Computed values

compound  space group  case  method  remark  result  experiment
Mn₂P (dimanganese phosphide)  P6̄2m  ferromagnetic order  RPBE  -  near-Fermi-level density of states (DOS, window half-width ≈ 0.2 eV) 0.897 states/eV per atom; degree of spin polarisation around E_F 56.25 %; maximum atom-resolved spin moment 2.837 μ_B  Mn2P (hexagonal, P-62m): ordered moment = 0.02 μB (for Mn, 4.2 K, Mn I site)
AsRuO₃  R3m  (0001)-plane biaxial strain: -0.8%  LDA  -  near-Fermi-level density of states (DOS, window half-width ≈ 0.2 eV) 0.614 states/eV per atom; elastic strain energy 1.070 meV per atom; mean in-plane normal stress in the tension-positive convention -1.595 GPa  -
MnFe2Ni3  P4/mmm  +0.8% biaxial strain in the (001) plane  PBEsol  -  near-Fermi-level density of states (DOS, window half-width ≈ 0.2 eV) 1.023 states/eV per atom; degree of spin polarisation around E_F 19.48 %; maximum atom-resolved spin moment 2.397 μ_B  -
Ti2Ni  I4/mcm  -  r2SCAN+rVV10  -  near-Fermi-level density of states (DOS, window half-width ≈ 0.2 eV) 1.337 states/eV per atom  -
S (sulphur)  Pbam  ε_[001] = +1%, uniaxial  LDA  -  near-Fermi-level density of states (DOS, window half-width ≈ 0.2 eV) 0.471 states/eV per atom; avg. Fermi velocity v_F 8.007 10⁵ m/s; stress along the uniaxial loading direction (positive for tension) 2.240 GPa  -
Mn₃Co₃Pt₂  P4mm  ε_[110] = +1.2%, uniaxial  r2SCAN  not the ground state  near-Fermi-level density of states (DOS, window half-width ≈ 0.2 eV) 0.548 states/eV per atom; degree of spin polarisation around E_F -40.20 %; maximum atom-resolved spin moment 3.852 μ_B  -
Hf₂Si₃C₅  R3m  -  r2SCAN+rVV10  -  near-Fermi-level density of states (DOS, window half-width ≈ 0.2 eV) 0.245 states/eV per atom  -
AgAl  R3̄m  -  revPBE  -  near-Fermi-level density of states (DOS, window half-width ≈ 0.2 eV) 0.326 states/eV per atom  -
Pt₂S₂SeTe  Cm  uniaxial ε_[100] = -3%, ε_⊥ = 0  LDA  -  near-Fermi-level density of states (DOS, window half-width ≈ 0.2 eV) 0.237 states/eV per atom; elastic strain energy 7.210 meV per atom  -
Ge₂Au₂Te₅  P3̄m1  -  PBE  doubtful  near-Fermi-level density of states (DOS, window half-width ≈ 0.2 eV) 0.406 states/eV per atom  -
Ga₃AlN₂AsP  Cm  (010)-plane biaxial strain: +1.5%  r2SCAN  -  near-Fermi-level density of states (DOS, window half-width ≈ 0.2 eV) 0.077 states/eV per atom  -
Y₂InPb₅  I4/mmm  -  r2SCAN+SOC  -  near-Fermi-level density of states (DOS, window half-width ≈ 0.2 eV) 0.517 states/eV per atom; shear modulus (VRH average) 13.88 GPa; E_VRH 38.39 GPa; c11 77.76 GPa; c12 37.24 GPa; c13 49.10 GPa  -
CSi₉  Cm  ε_[001] = -3.6%, uniaxial  PBE  -  near-Fermi-level density of states (DOS, window half-width ≈ 0.2 eV) 0.050 states/eV per atom; elastic strain energy 15.31 meV per atom; stress along the uniaxial loading direction (positive for tension) -7.468 GPa  -
SrZn₂Sb₂  P3̄m1  -  RPBE+SOC  -  near-Fermi-level density of states (DOS, window half-width ≈ 0.2 eV) 0.040 states/eV per atom  -
CoFe  Pm3̄m  ε_[111] = -1%, uniaxial  WC  -  near-Fermi-level density of states (DOS, window half-width ≈ 0.2 eV) 0.751 states/eV per atom; degree of spin polarisation around E_F -63.99 %; maximum atom-resolved spin moment 2.701 μ_B  unstrained CoFe (ordered CsCl type, Pm-3m): ordered moment = 3.05 μB (for Fe, approximate)
SrCu₂Ga  R3̄m  ε_[0001] = +0.5%, uniaxial  WC  -  near-Fermi-level density of states (DOS, window half-width ≈ 0.2 eV) 0.479 states/eV per atom; avg. Fermi velocity v_F 6.341 10⁵ m/s  -
Ta₂CrC₃  Immm  -  RPBE  -  near-Fermi-level density of states (DOS, window half-width ≈ 0.2 eV) 0.299 states/eV per atom; degree of spin polarisation around E_F 7.93 %; maximum atom-resolved spin moment 2.212 μ_B  -
hcp thallium metal  -  -  PBE  -  near-Fermi-level density of states (DOS, window half-width ≈ 0.2 eV) 0.449 states/eV per atom; avg. Fermi velocity v_F 10.53 10⁵ m/s  -
TiTaCoAl  Pmmm  [001], [100] shear strain component = +2.25%  PW91  -  near-Fermi-level density of states (DOS, window half-width ≈ 0.2 eV) 1.041 states/eV per atom; avg. Fermi velocity v_F 3.387 10⁵ m/s; elastic strain energy 1.323 meV per atom; shear stress τ 1.215 GPa  -
TiPdZn2  Fm-3m  +1.6% uniaxial strain along [110]  PBEsol  -  near-Fermi-level density of states (DOS, window half-width ≈ 0.2 eV) 0.508 states/eV per atom; avg. Fermi velocity v_F 3.088 10⁵ m/s; elastic strain energy 1.270 meV per atom; stress along the uniaxial loading direction (positive for tension) 1.960 GPa  -
LiCu₄PAs₂  P4/mmm  P = 4 GPa  PBE  -  near-Fermi-level density of states (DOS, window half-width ≈ 0.2 eV) 0.445 states/eV per atom  -
ordered W₀.₅Mo₀.₅C  R3̄m  -  SCAN  -  near-Fermi-level density of states (DOS, window half-width ≈ 0.2 eV) 0.546 states/eV per atom; avg. Fermi velocity v_F 6.538 10⁵ m/s  -
melonite (nickel ditelluride)  -  ε_[0001] = -1%, uniaxial  LDA  -  near-Fermi-level density of states (DOS, window half-width ≈ 0.2 eV) 0.511 states/eV per atom; avg. Fermi velocity v_F 6.167 10⁵ m/s; elastic strain energy 0.672 meV per atom; stress along the uniaxial loading direction (positive for tension) -0.809 GPa  -
Pt₃Al₄  C2/m  -  PBE  -  near-Fermi-level density of states (DOS, window half-width ≈ 0.2 eV) 0.381 states/eV per atom  -